Calculated properties

amorphous MoO3 with 4.1 OH per nm² (a model of molybdenum's native oxide), reaction [C4H9O3P]H* + MoCl5 → [C4H9O3P]MoCl4* + HCl at a full inhibitor layer of butylphosphonic acid (bound by BuPO3H2 + OH* → PC4H10O3* + H2O; 3.4 per nm²), less one molecule per cell,, 1.46 nm² cell
functional: HSE06-D3(BJ)//r2SCAN+rVV10
remark: not checked against measurements; a chelated product may be lower; one patch of a glass that a learned potential made; the reference layer relaxed to a lower form
reaction energy from the separated reactants to the separated products: 0.19 eV

pristine (100) surface of TiN, reaction 2 PC6H6O3* → PC6H6O2* + PC6H5O3* + HO* at a full inhibitor layer of phenylphosphonic acid (bound by PhPO3H2 → PC6H6O3* + ½ H2; 4.5 per nm²), 1.78 nm² periodic slab model
functional: transition-state theory on optB88-vdW//r2SCAN+rVV10
remark: r2SCAN+rVV10 missed its lab check on layers' densities and losses; a higher saddle may lie on the way; faster ways of decomposing weren't searched; other bonds change too; the product can fall back, so it assumes a further step that takes 1 s; the products may lie far above their lowest places; with estimated vibrations
log10 of the net rate per site in s⁻¹ at 150 °C, ignoring competing reactions: -13.3
log10 of the net rate per site in s⁻¹ at 250 °C, ignoring competing reactions: -10.6
log10 of the net rate per site in s⁻¹ at 350 °C, ignoring competing reactions: -8.8
log10 of the net rate per site in s⁻¹ at 450 °C, ignoring competing reactions: -7.5

hydroxylated m-ZrO2(-111) with 4.5 bridging OH/nm², reaction MoCl5 → MoCl4* + Cl* at a full inhibitor layer of butanal (bound by butanal + H* → C4H9O*; 3.0 per nm²), less one molecule per cell,, 1.33 nm² periodic slab, gas held at 10 Pa
functional: transition-state theory on r2SCAN+rVV10
remark: not checked against measurements; an unconfirmed saddle; the true top may be higher; with estimated vibrations
log10 of the reaction probability per impingement at T = 400 °C: 0.0

amorphous Ta2O5 at an OH density of 4.7 nm⁻², with the O-Ru(C5H5)(CO)2* product of RuCpEt(CO)2 + O-H* → O-Ru(C5H5)(CO)2* + C2H6, reaction Ru(C5H5)(CO)2* + H2 → RuH(C5H5)(CO)2* + H* (with that H on an atom that held the fragment, and then RuC7H6O2 leaves to the gas), 1.27 nm² periodic slab, gas held at 10 Pa
functional: transition-state theory on ωB97M-V//r2SCAN+rVV10
remark: not checked against measurements; one patch of a glass that a learned potential made; the slab has a lower form
Arrhenius activation energy at 250 °C, relative to the adsorbed state: 1.27 eV
log10[k(250 °C)/s⁻¹] for the adsorbed precursor state reacting: -0.6
log10(k_−1/s⁻¹) for the reverse step at 250 °C: -1.5
Arrhenius activation energy for product desorption into the gas phase at 250 °C: 0.96 eV
decadic logarithm of the rate constant for release of the gaseous product from the surface in s⁻¹ at 250 °C: 9.5
log10 of the reaction probability per impingement at T = 250 °C: -13.6

amorphous SiO2 film surface with an areal OH density of 4.1/nm², (cyclopentadienyl)tris(dimethylamido)hafnium adsorbed on a full inhibitor layer of (dimethylamino)dimethyl(octyl)silane (bound by SiMe2(nOct)(NMe2) + H* → SiC10H23* + C2H7N; 2.8 per nm²), less one molecule per cell,, 1.45 nm² periodic slab model
functional: r2SCAN+rVV10
remark: not checked against measurements; a better pose may have been missed; one patch of a glass that a learned potential made; the reference layer relaxed to a lower form; the slab has a lower form
E_ads of the molecule (negative = bound): -0.84 eV

Ru(0001) (clean surface), reaction Hf(NMe2)4 → C8H23HfN4* + H* (by C-H scission; Hf(NMe2)4 = tetrakis(dimethylamido)hafnium) at a full inhibitor layer of octylphosphonic acid (bound by OctPO3H2 → PC8H18O3* + ½ H2; 5.7 per nm²), 1.57 nm² periodic slab, gas held at 10 Pa
functional: transition-state theory on optB88-vdW//r2SCAN+rVV10
remark: not checked against measurements; a structure isn't fully relaxed; a surface atom is drawn up, over an unknown barrier; from a constrained structure, not a true saddle; with estimated vibrations
log10[k(250 °C)/s⁻¹] for the adsorbed precursor state reacting: -82.0

wurtzite CoO(0001) with 5.7 bridging OH per nm² (a model of native cobalt oxide), reaction C3H9OSi* + H2O → C3H10OSi + OH* at a full inhibitor layer of (dimethylamino)trimethylsilane (bound by SiMe3(NMe2) + H* → SiC3H9* + C2H7N; 2.8 per nm²), 1.40 nm² periodic slab, gas held at 10 Pa
functional: transition-state theory on rev-vdW-DF2//r2SCAN+rVV10
remark: r2SCAN+rVV10 missed its lab check on layers' densities and losses; this method nearly closes the oxide's gap
Arrhenius activation energy for product desorption into the gas phase at 250 °C: 0.77 eV
decadic logarithm of the rate constant for release of the gaseous product from the surface in s⁻¹ at 250 °C: 11.3

bare W(110), reaction [C4H9S]* + Hf(OtBu)4 → OtBu* + [C4H9S]Hf(OtBu)3 (Hf(OtBu)4 = tetrakis(tert-butoxo)hafnium) at a full inhibitor layer of butanethiol (bound by BuSH → C4H9S* + ½ H2; 6.1 per nm²), 1.48 nm² cell, gas at 10 Pa
functional: transition-state theory on r2SCAN+rVV10
remark: not checked against measurements; a surface atom is drawn up, over an unknown barrier; an inhibitor lifts off the surface, over an unknown barrier; from a constrained structure, not a true saddle; the final products' energy is unknown; with estimated vibrations
log10 of the net rate per site in s⁻¹ at 150 °C, ignoring competing reactions: -105.1
log10 of the net rate per site in s⁻¹ at 250 °C, ignoring competing reactions: -86.4
log10 of the net rate per site in s⁻¹ at 350 °C, ignoring competing reactions: -73.7

OH- and H-passivated Si(100)-(2×1) with one of each on every dimer and the OH groups lined up on a single side of the row, reaction O-H* + Ru(tmm)(CO)3 → O-Ru(CO)3(tmm·H)* (Ru(tmm)(CO)3 = tricarbonyl(trimethylenemethane)ruthenium) at a full inhibitor layer of (dimethylamino)trimethylsilane (bound by SiMe3(NMe2) + H* → SiC3H9* + C2H7N; 3.4 per nm²), less one molecule per cell,, 1.18 nm² periodic slab, gas held at 10 Pa
functional: transition-state theory on optB88-vdW//r2SCAN+rVV10
remark: not checked against measurements; the product can fall back, so it assumes a further step that takes 1 s; with estimated vibrations
log10 of the net rate per site in s⁻¹ at 150 °C, ignoring competing reactions: -14.0
log10 of the net rate per site in s⁻¹ at 250 °C, ignoring competing reactions: -14.0
log10 of the net rate per site in s⁻¹ at 350 °C, ignoring competing reactions: -14.0

aminated (001) surface of monoclinic HfO2 with bridging NH2 and OH densities of 3.8 and 3.8 nm⁻², respectively, MoO2Cl2 adsorbed, 1.06 nm² periodic slab model
functional: transition-state theory on optB88-vdW//r2SCAN+rVV10
remark: not checked against measurements; the slab has a lower form
Arrhenius E_des for intact molecular desorption at 250 °C: 1.57 eV
decadic logarithm of the molecular desorption rate constant in s⁻¹ at 150 °C: -0.8
decadic logarithm of the molecular desorption rate constant in s⁻¹ at 250 °C: 2.8
decadic logarithm of the molecular desorption rate constant in s⁻¹ at 350 °C: 5.3
decadic logarithm of the molecular desorption rate constant in s⁻¹ at 450 °C: 7.0

amorphous Al2O3 with 7.2 OH per nm², MoCl5 adsorbed on a full inhibitor layer of trimethoxy(phenyl)silane (bound by SiPh(OMe)3 + H* → SiC8H11O2* + CH4O; 1.8 per nm²), 1.11 nm² cell
functional: HSE06-D3(BJ)//r2SCAN+rVV10
remark: not checked against measurements; one patch of a glass that a learned potential made; the slab has a lower form
E_ads of the molecule (negative = bound): -0.96 eV

bare Cu(111), reaction C8H18O3P* → C8H17* + HO3P* at a full inhibitor layer of octylphosphonic acid (bound by OctPO3H2 → PC8H18O3* + ½ H2; 5.4 per nm²), 1.48 nm² cell
functional: optB88-vdW//r2SCAN+rVV10
remark: r2SCAN+rVV10 missed its lab check on layers' densities and losses; a higher saddle may lie on the way; a surface atom is also pulled from its site; an unconfirmed saddle; other bonds change too
Ea: 2.50 eV